Q: What does r2SCAN give for LiMg₂₄Ni₇O₃₂ (P4/mmm)?
A: The atomic volume is 9.2 A^3/atom.

Task: estimate the r2SCAN result for Ti2TaTl (Cmcm).
Answer: atomic volume 18.2 A^3/atom